Simulation summary

## interstitial H in amorphous In-Sn-Zn oxide (In:Sn:Zn = 3:1:2), 145-atom sample no. 3, Fermi level at the conduction band minimum, against ½H2
DFT-r2SCAN results
remark: a learned potential made the glass; not checked against measurements; the trap may ionise in a larger cell
E_form at the most stable site (OH beside 2 trapped e⁻, q = -1): 0.59 eV

## interstitial H in amorphous In-W-Zn oxide (In:W:Zn = 3:1:2), 155-atom sample no. 5, Fermi level at the conduction band minimum, against ½H2
HISS results
remark: a learned potential made the glass; not checked against measurements; includes a lasting rearrangement of the glass
E_form at the most stable site (OH beside 2 trapped e⁻, q = -1): -2.08 eV

## H interstitial in 2:3:1 (In:Ga:Zn) amorphous In-Ga-Zn oxide, 174-atom sample no. 2, Fermi level at the conduction band minimum, against ½H2
DFT-HSE06 results
remark: a learned potential made the glass; not checked against measurements
E_form at the most stable site (OH beside 2 trapped e⁻, q = -1): -0.07 eV